First-principles data

1. OsO(g) + e⁻ → Os(g) + O⁻(g): CCSD(T)//ωB97X-D3(BJ) (remark: not checked against measurements; some of this molecule's thresholds have a large triples correction; a ground state's spin is unsure; lacks the spin-orbit correction) 0 K thermochemical threshold energy 3.59 eV
2. methyl-terminated amorphous SiO2 with residual OH (2.8 Si-CH3 and 1.4 OH per nm²), a model of SiOCH, reaction Ru(dmbd)(CO)3 → Ru(dmbd)(CO)2* + CO (Ru(dmbd)(CO)3 = tricarbonyl(2,3-dimethylbutadiene)ruthenium) at a full inhibitor layer of bis(dimethylamino)dimethylsilane (bound by SiMe2(NMe2)2 + H* → SiC4H12N* + C2H7N; 0.7 per nm²), cell footprint 1.45 nm²: rev-vdW-DF2//r²SCAN+rVV10 (remark: not checked against measurements; from a constrained structure, not a true saddle; one patch of a glass that a learned potential made; the constraint may raise the top; the slab may have a lower form; the true top may be higher) TS energy relative to separated reactants 2.41 eV, activation barrier from the adsorbed state 2.95 eV, change in transition-state energy on inhibition, inhibited minus uninhibited, most favourable site on each surface 1.43 eV
3. a-InGaZnO (In:Ga:Zn = 1:3:6), Ga atom (bonded to 4 O; 3.07 Å from the defect) at an O vacancy (charge +2; the missing O was bonded to 1 In, 2 Ga and 1 Zn; nearest metals Zn at 2.3 Å, In at 2.6 Å, Ga at 2.8 Å, Ga at 2.9 Å and Ga at 3.1 Å): r²SCAN (remark: such values missed their lab check; a learned potential made the glass; the sign means little, as η is near 1) ⁷¹Ga quadrupolar coupling constant C_Q 9.6 MHz, asymmetry parameter of the nuclear quadrupole interaction 0.92
4. InGaZnO4 (P2/m), Mg on Zn's site next to a vacancy of Ga, Ga and Zn ordered in rows, charge -3, atom: O with 1 Ga at 1.79 Å, 1 Zn at 1.88 Å and 1 Mg at 1.99 Å, 2.0 Å from the defect: PBEsol ΔSCF on r²SCAN geometries (remark: such values missed their lab check) O 1s BE shift referenced to the same crystallographic site in the pristine host -2.07 eV, O 1s core-level binding energy shift relative to the average over O sites in the perfect crystal -1.80 eV
5. CCHCHCO(ads) → CHCHC(ads) + CO(ads) on Ir(211): optB88-vdW//rev-vdW-DF2 (remark: the same calculation in rev-vdW-DF2 missed its lab check) ETS − EIS, with the adsorbed reactant as initial state 0.41 eV
6. gas-phase W(CO)2⁺ production via e⁻ + W(C6H6)(CO)2 → W(CO)2⁺ + C6H6 + 2e⁻: r²SCAN-D4//ωB97X-D3(BJ) (remark: not checked against measurements; a ground state's spin is unsure) 0 K thermochemical threshold energy 10.91 eV
7. adsorbed CH3CH2CHC on Rh(211): rev-vdW-DF2 closest C(ads)–Rh(surf) contact 2.00 Å, max. C-C bond length (adsorbate) 1.53 Å
8. BaBi3 (Pm-3m), r2SCAN structure: HSE (remark: without dispersion, so weakly bound layers or chains may lie too far apart; the lattice has imaginary phonons at 295 K in one or more functionals) average carrier speed at the Fermi level 11.3 ×10⁵ m/s
9. NH2- and NH-covered beta-phase Si3N4(0001) (6.0 and 6.0 per nm², respectively), Cl atom (in Cl4Si2; bonded to Si; Cl-Si 2.11 Å; one of 3 alike) of the adsorbed product of the step N-H* + N-Si(SiCl3)Cl2* → (N)2Si(SiCl3)Cl* + HCl (earlier: Si2Cl6 binds at N-H and loses Cl as HCl; SiCl3 = trichlorosilyl), surface concentration Γ = 0.67 nm⁻²: PBEsol ΔSCF on r²SCAN+rVV10 geometries (remark: its lab check passed, but had no case like this; the product may have lower forms) Cl 2p3/2 XPS binding energy referred to the vacuum level of the surface before adsorption and calibrated to a single measured peak 203.17 eV
10. gas-phase dissociation AlMe2(NMe2) → AlMe2 + NMe2: PBE0-D3(BJ)//ωB97X-D3(BJ) (remark: not checked against measurements) bond dissociation energy at 0 K 3.85 eV
11. zinc-blende GaSb (F-43m), Zr on Ga's site: r²SCAN+rVV10 (remark: this charge state isn't settled) zirconium Bader net charge at a total defect charge of -1 1.30 e
12. pristine W(110), reaction Mo(CO)6 → Mo(CO)5* + CO* at a full inhibitor layer of butyltrihydroxysilane (bound by Si(nBu)(OH)3 → SiC4H11O3* + ½ H2; 5.4 per nm²), cell footprint 1.48 nm²: rev-vdW-DF2//r²SCAN+rVV10 (remark: not checked against measurements; a structure isn't fully relaxed; from a constrained structure, not a true saddle; the inhibitors move aside, over an unknown barrier) TS energy relative to separated reactants 8.03 eV, activation barrier from the adsorbed state 8.38 eV, change in transition-state energy on inhibition, inhibited minus uninhibited, most favourable site on each surface 12.87 eV